Calculated properties

Q: What does r²SCAN+rVV10 give for Fr$_{5}$AuPoO$_{2}$ (P4/mmm, no. 123)?
A: The E$_{form}$ is -1.09 eV per atom.

Task: estimate the DFT-r2SCAN result for CoRh$_{7}$ intermetallic (Fm$\bar{3}$m, no. 225).
Answer: E$_{form}$ 0.01 eV per atom

Q: What does DFT-r2SCAN give for Ba$_{6}$ZnIn$_{5}$ intermetallic (Cmmm, no. 65)?
A: The E$_{form}$ is -0.46 eV per atom.

Q: What does DFT-r2SCAN give for strontium palladium antimonide (Sr$_{2}$Pd$_{4}$Sb$_{3}$) (Cmce, no. 64)?
A: The E$_{form}$ is -0.77 eV per atom.

Task: estimate the r²SCAN+rVV10 result for C$_{11}$H$_{16}$N$_{4}$O$_{5}$ (P2$_{1}$, no. 4).
Answer: E$_{form}$ -0.41 eV per atom

Q: What does r²SCAN+rVV10 give for C4H6N4O (P21/c)?
A: The E$_{form}$ is -0.23 eV per atom.

Q: What does DFT-r2SCAN give for La$_{5}$ON$_{4}$ (Immm, no. 71)?
A: The E$_{form}$ is -1.89 eV per atom.

Q: What does r²SCAN+rVV10 give for NaPbBr2Cl (Cmcm)?
A: The E$_{form}$ is -1.48 eV per atom.

Task: estimate the DFT-r2SCAN result for YPt$_{2}$CuAl intermetallic (I$\bar{4}$m2, no. 119).
Answer: E$_{form}$ -0.94 eV per atom

Q: What does r²SCAN+U give for VOF2 (P1)?
A: The E$_{form}$ is -2.86 eV per atom.

Q: What does r²SCAN+rVV10 give for lithium strontium indium chloride (LiSrIn$_{2}$Cl$_{5}$) (Cmc2$_{1}$, no. 36)?
A: The E$_{form}$ is -1.84 eV per atom.

Q: What does DFT-r2SCAN give for ytterbium palladium fluoride (YbPdF$_{6}$) (R$\bar{3}$, no. 148)?
A: The E$_{form}$ is -2.72 eV per atom.

Task: estimate the DFT-r2SCAN result for Zn$_{2}$Ga$_{4}$Sn intermetallic (C2/m, no. 12).
Answer: E$_{form}$ 0.13 eV per atom

Q: What does DFT-r2SCAN give for Cr$_{2}$Pd$_{9}$Pt intermetallic (P4/mmm, no. 123)?
A: The E$_{form}$ is -0.11 eV per atom.

Q: What does DFT-r2SCAN give for ZrCrRuAl intermetallic (F$\bar{4}$3m, no. 216)?
A: The E$_{form}$ is -0.55 eV per atom.

Q: What does DFT-r2SCAN give for La$_{2}$Rh$_{5}$Zn$_{2}$Sn intermetallic (P4/mbm, no. 127)?
A: The E$_{form}$ is -0.65 eV per atom.

Task: estimate the r²SCAN+rVV10 result for UPd2K2Te4 (C2/m, #12).
Answer: E$_{form}$ -0.90 eV per atom

Q: What does r²SCAN+rVV10 give for CdBiSb (C2/m)?
A: The E$_{form}$ is 0.07 eV per atom.

Task: estimate the DFT-r2SCAN result for calcium manganese gallium sulfide (Ca$_{2}$MnGaS$_{5}$) (Cmc2$_{1}$, no. 36).
Answer: E$_{form}$ -1.52 eV per atom

Task: estimate the r²SCAN+rVV10 result for K3Li3As2 (R-3m).
Answer: E$_{form}$ -0.61 eV per atom

Task: estimate the r²SCAN+rVV10 result for Hf$_{2}$AsSe$_{2}$ (R$\bar{3}$m, no. 166).
Answer: E$_{form}$ -1.37 eV per atom

Task: estimate the r²SCAN+rVV10 result for nickel manganese telluride (Ni$_{3}$MnTe$_{8}$) (C2/m, no. 12).
Answer: E$_{form}$ -0.26 eV per atom

Task: estimate the DFT-r2SCAN result for Tb5Mg24 (I-43m).
Answer: E$_{form}$ -0.06 eV per atom

Q: What does DFT-r2SCAN give for Ca$_{8}$Pd$_{5}$Pt intermetallic (I$\bar{4}$, no. 82)?
A: The E$_{form}$ is -0.63 eV per atom.